Relaxed structures from a DFT study of an Al vacancy near the interface of Si3N4 on the polar faces of Al0.25Ga0.75N

They can include metastable forms and reference structures, such as a clean host or a free molecule. Learned potentials proposed many of the starting structures, and made any amorphous part.

A periodic cell (Al39Ga110H42N292Si100, charge -1, net moment 2 μB), relaxed in HSE06:
583
Lattice="11.0371 11.4701 0 -11.9201 11.4701 0 -0.3003 -0.2072 23.7841" pbc="T T T"
H -4.181 10.319 0.016
H 7.268 10.319 0.014
N 0.041 6.635 0.529
N -1.721 12.672 0.473
N 9.757 12.674 0.467
N -0.402 18.101 0.53
N -2.305 4.411 0.673
N -2.746 15.881 0.675
N 0.752 3.526 0.829
N 2.124 8.905 0.843
N -0.914 9.684 0.825
N -7.171 11.078 0.763
N 4.305 11.078 0.77
N -4.926 13.452 0.791
N 6.548 13.453 0.797
N -8.086 14.188 0.821
N 3.389 14.186 0.831
N 0.309 14.994 0.836
N -5.829 16.5 0.757
N 5.649 16.498 0.762
N 1.683 20.371 0.838
N -1.356 21.152 0.818
N 3.103 5.814 0.948
N -3.171 7.374 0.916
N -6.232 8.042 0.907
N 5.245 8.046 0.91
N -10.282 11.888 0.949
N -3.615 18.845 0.914
N -4.006 10.422 1.003
N 7.466 10.423 0.998
N 1.195 11.889 0.957
N 2.66 17.277 0.955
Ga -3.177 13.97 1.242
Ga 8.301 13.973 1.236
Al 0.408 1.681 1.348
Ga -1.337 7.861 1.332
Al -2.226 10.972 1.318
Al 9.249 10.971 1.302
Ga -1.779 19.328 1.327
Ga 2.584 4.101 1.444
Ga -0.526 4.877 1.385
Ga -3.644 5.576 1.44
Al 4.765 6.272 1.447
Ga 1.789 7.054 1.369
Al 0.839 10.193 1.423
Ga -5.381 11.747 1.418
Ga 6.096 11.748 1.423
Ga -8.555 12.367 1.426
Ga 2.921 12.365 1.435
Al -0.037 13.151 1.357
Ga -6.231 14.663 1.389
Ga 5.245 14.664 1.395
Ga -0.969 16.344 1.393
Ga -4.086 17.046 1.438
Al 4.323 17.74 1.45
Ga 1.348 18.521 1.367
Al 0.399 21.662 1.416
Ga -4.49 8.633 1.541
Ga 6.989 8.634 1.542
Ga -7.574 9.332 1.486
Ga 3.901 9.331 1.494
Ga 2.137 15.567 1.456
N -2.689 2.523 3.243
N -2.249 10.941 3.232
N 9.223 10.939 3.217
N -3.127 13.989 3.248
N 0.359 1.761 3.264
N -0.517 4.855 3.296
N -1.375 7.845 3.29
N 0.862 10.079 3.329
N -0.084 13.23 3.272
N -6.255 14.796 3.345
N -0.956 16.321 3.306
N -1.817 19.312 3.284
N 0.422 21.549 3.323
N 2.579 4.063 3.386
N -3.652 5.55 3.363
N -6.652 6.33 3.37
N 4.828 6.334 3.366
N 1.734 7.117 3.365
N -4.528 8.615 3.447
N 6.95 8.617 3.448
N -7.577 9.322 3.407
N 3.898 9.325 3.418
N -5.391 11.679 3.362
N 6.085 11.679 3.369
N -8.423 12.429 3.369
N 3.052 12.428 3.381
N 5.219 14.795 3.354
N 2.133 15.528 3.402
N -4.093 17.022 3.36
N 1.292 18.581 3.361
Ga 0.808 3.535 3.942
Ga -2.273 4.291 3.948
Al 3.044 5.834 3.915
Ga -0.932 9.651 3.931
Ga -10.224 11.923 3.907
Ga 1.244 11.921 3.917
Ga -1.823 12.716 3.941
Ga 9.651 12.714 3.92
Ga -4.924 13.486 3.926
Ga 6.556 13.488 3.925
Ga -2.718 15.76 3.95
Al 2.601 17.302 3.919
Ga -1.378 21.12 3.913
Ga -0.032 6.613 3.99
Ga -3.147 7.345 3.977
Al -6.261 8.082 4.01
Al 5.217 8.082 4.011
Al 2.14 8.857 3.996
Ga -4.026 10.438 3.967
Ga 7.454 10.438 3.966
Ga -7.133 11.147 4.034
Ga 4.344 11.147 4.034
Ga -8.015 14.23 3.982
Ga 3.461 14.229 3.987
Ga 0.361 14.995 3.965
Al -5.831 16.529 3.969
Al 5.648 16.529 3.973
Ga -0.473 18.082 3.991
Ga -3.588 18.814 3.975
Al 1.705 20.322 3.981
N 3.002 5.853 5.84
N 2.56 17.315 5.846
N -1.392 1.227 5.865
N 0.781 3.562 5.888
N -2.222 4.301 5.898
N -5.368 5.045 5.858
N -0.029 6.564 5.938
N -3.14 7.361 5.911
N -6.281 8.127 5.887
N 5.195 8.136 5.889
N -9.304 8.847 5.875
N 2.166 8.857 5.896
N -0.94 9.653 5.88
N -4.05 10.454 5.914
N 7.424 10.46 5.918
N -10.217 11.937 5.889
N 1.252 11.935 5.89
N -1.823 12.701 5.891
N -4.932 13.432 5.893
N 6.545 13.432 5.897
N -8.024 14.234 5.908
N 3.453 14.224 5.928
N 0.333 15.019 5.918
N -2.667 15.774 5.898
N -5.809 16.521 5.851
N -0.47 18.036 5.941
N -3.582 18.836 5.909
N -1.392 21.125 5.859
N -7.103 11.123 5.97
N 4.369 11.134 5.983
Ga 0.388 1.747 6.481
Ga -2.716 2.499 6.509
Ga 2.576 4.055 6.512
Al -0.489 4.805 6.522
Ga -3.601 5.559 6.499
Ga -6.702 6.324 6.517
Ga 4.777 6.324 6.511
Al 1.725 7.098 6.49
Ga -1.364 7.877 6.535
Ga -4.5 8.647 6.505
Ga 6.978 8.648 6.503
Al -7.579 9.367 6.515
Al 3.896 9.368 6.521
Ga -10.64 10.15 6.484
Ga 0.832 10.149 6.548
Ga -2.266 10.919 6.543
Ga 9.215 10.921 6.537
Al -5.371 11.684 6.531
Al 6.106 11.687 6.529
Ga -3.162 13.971 6.514
Ga -6.254 14.733 6.533
Ga 5.226 14.733 6.532
Ga 2.127 15.525 6.522
Al -0.938 16.277 6.524
Ga -4.046 17.032 6.495
Al 1.286 18.569 6.492
Ga -1.806 19.352 6.534
Ga -8.453 12.447 6.619
Ga 3.01 12.438 6.563
Ga -0.059 13.212 6.558
N 0.191 1.928 8.399
N -0.485 4.808 8.419
N -3.648 5.553 8.434
N 1.729 7.103 8.38
N -4.526 8.622 8.447
N 6.946 8.633 8.446
N -7.546 9.321 8.405
N 3.923 9.335 8.411
N -5.341 11.676 8.426
N 6.091 11.691 8.433
N -0.928 16.266 8.419
N -4.084 17.037 8.428
N 1.295 18.554 8.384
N 0.328 21.377 8.415
N -2.743 2.51 8.452
N 2.624 4.026 8.472
N -6.647 6.316 8.477
N 4.832 6.33 8.469
N -1.372 7.917 8.476
N 0.849 10.194 8.519
N -2.253 10.915 8.491
N 9.206 10.919 8.493
N -8.333 12.529 8.491
N 2.98 12.474 8.524
N -0.025 13.174 8.526
N -3.16 13.977 8.453
N -6.256 14.792 8.481
N 5.182 14.76 8.489
N 2.168 15.476 8.481
N -1.819 19.382 8.476
Ga -2.274 4.313 9.032
Ga -0.036 6.615 9.03
Ga -3.162 7.36 9.021
Al -6.248 8.094 9.034
Al 5.223 8.098 9.029
Ga -7.17 11.152 9.02
Ga -2.723 15.783 9.028
Ga -0.477 18.078 9.029
Ga -3.609 18.832 9.019
Ga -1.443 1.226 9.143
Al -5.369 5.035 9.054
Ga 3.032 5.824 9.09
Ga -9.274 8.835 9.147
Ga 2.156 8.861 9.11
Ga -4.038 10.408 9.084
Ga 7.417 10.412 9.087
Ga 4.307 11.137 9.064
Ga -1.836 12.708 9.11
Ga -4.948 13.468 9.088
Ga 6.524 13.475 9.094
Al -7.997 14.231 9.072
Al 3.451 14.23 9.104
Ga 0.398 14.989 9.131
Al -5.803 16.52 9.051
Ga 2.588 17.277 9.095
Ga 0.881 3.56 9.163
Ga -0.917 9.699 9.196
Al 1.273 11.927 9.166
Ga -1.402 21.17 9.24
N -5.35 5 10.948
N -3.137 7.379 10.929
N -6.27 8.088 10.924
N 5.209 8.096 10.915
N -5.796 16.483 10.938
N -3.581 18.854 10.927
N -2.282 4.31 10.956
N 2.965 5.841 11.036
N -0.019 6.643 10.953
N -4.045 10.404 11.04
N 7.426 10.416 11.049
N -7.219 11.041 10.979
N 4.262 11.053 11.003
N -8.013 14.242 10.996
N 3.456 14.237 11.003
N -2.73 15.786 10.951
N 2.524 17.31 11.041
N -0.459 18.112 10.953
N -1.423 1.293 11.064
N 0.825 3.5 11.135
N -9.3 8.809 11.102
N 2.176 8.809 11.078
N 1.241 11.923 11.086
N -1.856 12.766 11.052
N -4.889 13.446 11.061
N 6.587 13.453 11.062
N 0.374 14.968 11.126
N -0.926 9.757 11.214
N -1.375 21.218 11.225
Ga -8.531 12.413 11.362
Ga -0.508 4.864 11.533
N -10.282 11.937 11.517
Ga -0.959 16.335 11.527
Al -2.702 2.58 11.588
Ga -3.616 5.618 11.588
Ga -6.696 6.274 11.564
Ga 4.782 6.278 11.559
Ga -1.382 7.901 11.608
Ga -4.497 8.598 11.575
Ga 6.981 8.599 11.566
Al -7.551 9.272 11.627
Al 3.923 9.271 11.602
Ga -5.463 11.628 11.588
Ga 6.019 11.64 11.595
Al -0.094 13.178 11.644
Al -3.144 14.048 11.577
Ga 5.221 14.701 11.632
Ga -4.068 17.091 11.582
Ga -1.825 19.366 11.611
Al 0.333 1.723 11.737
Al 1.671 7.07 11.677
Ga 3.027 12.438 11.704
Ga -6.245 14.708 11.66
Al 1.228 18.541 11.688
Ga 2.61 4.05 11.793
Ga -2.362 11.032 11.771
Ga 9.129 11.025 11.769
Ga 2.156 15.529 11.785
Ga -10.533 10.13 11.936
Ga 0.935 10.118 11.866
H -0.197 12.977 13.222
H -0.055 1.741 13.289
H 3.254 12.586 13.285
N -2.584 2.951 13.394
N -5.842 11.359 13.399
N 5.654 11.496 13.429
N -2.983 14.42 13.38
N -0.682 5.189 13.46
N -3.401 5.763 13.502
N -6.471 6.085 13.461
N 4.987 6.141 13.455
N 1.388 7.158 13.549
N -1.491 7.805 13.499
N -4.505 8.254 13.457
N 6.978 8.293 13.457
H -7.837 12.782 13.495
N -1.135 16.664 13.454
N -3.85 17.246 13.495
N -1.931 19.279 13.503
N -7.428 8.656 13.574
N 4.048 8.714 13.557
N 0.952 18.588 13.561
N 2.961 4.28 13.664
N 5.122 14.599 13.739
N -6.313 14.703 13.688
N 2.497 15.736 13.664
N 1.56 9.836 13.818
N -2.921 11.472 13.804
N 8.576 11.472 13.816
H -0.016 4.528 13.886
Si -2.331 4.56 13.939
H 4.244 9.65 13.944
N -9.909 9.769 13.87
H -5.351 14.922 13.949
H 6.094 14.855 13.944
Si -2.782 16.035 13.927
H -0.474 15.996 13.876
Si -3.087 7.403 14.012
Si 5.478 7.638 14.041
H -7.217 9.59 13.96
Si -3.531 18.883 14.009
Si -0.217 6.833 14.117
Si -5.993 7.596 14.052
Si -0.662 18.299 14.118
Si -7.343 16.13 14.197
Si 4.097 16.11 14.22
H 0.433 2.675 14.304
Si 2.375 8.353 14.314
Si -6.521 12.731 14.311
H -0.009 14.117 14.305
Si 1.94 19.777 14.343
H -2.184 10.988 14.357
H 9.316 10.981 14.368
Si -4.561 11.196 14.486
Si 6.954 11.192 14.494
Si 5.17 12.821 14.463
Si -3.144 13.195 14.558
Si 8.399 13.198 14.574
N 0.568 3.395 15.033
N 0.095 14.851 15.015
Si 2.192 3.898 15.13
Si -10.567 10.587 15.133
Si 0.884 10.608 15.112
N -4.74 12.852 15.074
Si 1.716 15.366 15.129
N 6.819 12.854 15.163
N -10.39 12.266 15.374
N 1.067 12.279 15.384
N -0.817 10.649 15.534
N -1.24 22.114 15.541
N -2.267 4.317 15.606
N -2.732 15.794 15.595
N -3.017 7.851 15.717
N -8.545 14.197 15.714
N 2.915 14.209 15.713
N -3.462 19.327 15.718
N -1.378 1.841 15.772
N -5.791 7.639 15.765
N 5.68 7.665 15.753
N -4.896 10.174 15.797
N 6.583 10.182 15.794
N -7.295 11.877 15.794
N 4.212 11.945 15.772
N -1.86 13.305 15.762
N -0.385 6.786 15.87
N -7.214 16.302 15.941
N -0.836 18.254 15.871
Si -0.852 3.46 16.033
N -8.672 8.021 16.034
N 2.801 8.058 16.006
Si -1.33 14.922 16.022
N 4.246 16.299 15.952
Si -0.09 0.808 16.123
Si -0.569 12.282 16.127
Si 2.568 12.648 16.146
H -2.424 5.11 16.211
Si -8.893 12.632 16.152
H -2.888 16.588 16.2
N 1.956 5.253 16.262
Si -4.449 8.589 16.29
Si 7.028 8.592 16.293
N 1.49 16.711 16.262
Si -1.674 7.581 16.749
Si 4.365 7.936 16.747
Si -7.102 7.914 16.765
N -10.189 10.026 16.78
N 1.276 10.031 16.752
Si -6.225 10.851 16.778
Si 5.263 10.87 16.779
Si -7.376 14.805 16.826
Si 4.079 14.81 16.845
Si -2.118 19.056 16.751
H -5.551 13.467 16.864
H 5.964 13.527 16.929
Si 0.498 5.748 17.007
Si 0.035 17.212 17.009
Si 3.455 5.389 17.053
Si 2.985 16.859 17.062
Si -0.375 10.205 17.152
Si -0.806 21.674 17.162
Si 2.502 9.169 17.443
N -7.23 9.548 17.409
N 4.235 9.582 17.382
N -0.411 4.218 17.477
Si -8.965 9.151 17.46
N -0.873 15.678 17.466
N -6.227 13.807 17.557
N 5.238 13.829 17.583
H -4.671 6.049 17.702
H -5.115 17.528 17.698
N -1.18 8.915 17.791
N -9.347 12.834 17.793
N 2.143 12.82 17.794
N -1.622 20.386 17.795
N -0.151 0.32 17.86
N -2.079 6.433 17.946
N 4.055 6.706 17.95
N -0.603 11.79 17.858
N -2.523 17.906 17.946
N -4.394 8.759 18.01
N 7.076 8.773 18.008
N -5.073 11.581 18.032
N 6.398 11.594 18.036
N 3.612 18.156 17.965
N 3.517 4.004 18.06
N 3.045 15.47 18.066
H -9.907 12.103 18.2
H 1.569 12.091 18.187
N 0.602 6.748 18.442
N 0.158 18.209 18.444
H -3.174 13.61 18.503
H 8.306 13.619 18.517
Si -3.549 5.996 18.652
Si -4.113 10.354 18.728
Si 7.365 10.365 18.732
Si -3.994 17.469 18.651
Si -9.247 14.209 18.789
Si 2.226 14.196 18.8
Si -1.416 3.895 18.91
Si -1.868 15.36 18.907
N -1.832 2.214 18.984
Si -6.005 12.748 18.991
Si 5.459 12.752 19.012
N -2.285 13.679 18.988
N -3.125 4.432 19.202
Si -0.912 6.516 19.227
N -9.372 8.835 19.197
N 2.107 8.849 19.184
N -3.57 15.905 19.198
Si -1.357 17.983 19.23
Si -1.116 0.689 19.272
Si -1.566 12.155 19.277
N -2.506 10.669 19.36
N 8.974 10.675 19.357
Si -1.373 9.298 19.488
Si -1.814 20.769 19.491
Si -4.981 8.122 19.57
Si 6.497 8.129 19.569
Si 4.27 6.283 19.668
Si 3.828 17.746 19.679
N 1.295 3.038 19.819
Si 1.601 7.268 19.785
N -6.94 11.412 19.806
N 4.535 11.408 19.814
N 0.853 14.498 19.828
Si 1.157 18.73 19.792
N -0.55 4.985 19.938
N -0.995 16.446 19.934
N -8.126 13.775 19.992
N 3.368 13.765 19.985
N -6.498 16.384 20.029
N 4.979 16.374 20.035
N 2.562 5.865 20.124
N -3.983 6.859 20.105
N -6.586 7.921 20.128
N 4.891 7.931 20.121
N 2.116 17.325 20.133
N -4.426 18.336 20.102
N -1.583 7.776 20.172
N -4.843 9.751 20.169
N 6.637 9.757 20.172
N -5.533 13.961 20.21
N 5.952 13.955 20.226
N -2.025 19.245 20.174
Si -4.377 4.057 20.294
Si -4.821 15.527 20.289
N -0.028 9.891 20.439
Si -9.761 10.061 20.427
Si 1.716 10.063 20.424
N -9.783 11.788 20.361
N 1.693 11.789 20.364
N -0.47 21.36 20.444
Si 1.124 4.662 20.465
Si 0.679 16.126 20.468
Si -6.696 9.745 20.647
Si -8.149 12.208 20.647
Si -7.032 14.843 20.604
Si 4.45 14.836 20.614
Si 4.782 9.743 20.652
Si 3.326 12.203 20.657
Si 1.13 1.604 20.899
Si 0.682 13.069 20.908
N -0.489 0.939 20.995
H -0.386 10.703 20.954
N -0.936 12.405 21
H -0.825 22.178 20.953
Si -2.789 7.375 21.319
H 0.149 8.224 21.348
Si -3.232 18.845 21.319
N 0.696 7.366 21.399
N 0.251 18.83 21.404
H -0.293 19.69 21.352
N -8.337 9.89 21.518
N 3.139 9.891 21.52
Si -4.218 10.09 21.765
Si 7.262 10.093 21.767
N -4.133 4.322 22.033
N -3.548 11.745 22.022
N 7.933 11.747 22.019
N -4.574 15.79 22.029
N 0.773 4.831 22.18
N -1.936 6.031 22.213
N -3.281 8.742 22.177
N 8.198 8.743 22.176
N 0.326 16.296 22.182
N -2.38 17.499 22.213
N -5.947 10.152 22.251
N 5.53 10.151 22.255
H -4.352 12.29 22.348
H 7.129 12.295 22.338
N -7.852 12.412 22.326
N 3.622 12.411 22.334
N -7.411 15.117 22.263
N 4.065 15.112 22.27
Si -1.666 1.257 22.37
N 1.666 2.3 22.389
N -1.372 3.036 22.378
H -6.017 6.138 22.392
H 5.468 6.142 22.389
Si -2.111 12.723 22.377
N 1.222 13.766 22.396
N -1.815 14.503 22.383
Si -0.169 6.241 22.489
Si -0.614 17.707 22.492
Si -2.522 4.406 22.685
Si -2.966 15.874 22.686
Si -7.426 10.831 22.799
Si 4.051 10.829 22.805
Si -6.157 16.221 22.786
Si 5.32 16.219 22.791
Si 0.368 3.351 22.89
Si -8.498 13.885 22.885
Si 2.976 13.882 22.895
Si -0.078 14.818 22.896
H 1.892 8.687 23.607
H -1.262 9.459 23.587
H 1.45 20.152 23.602
H -1.7 20.925 23.58
H -3.524 7.331 23.691
H -6.499 7.884 23.672
H 4.975 7.892 23.675
H -3.97 18.803 23.69
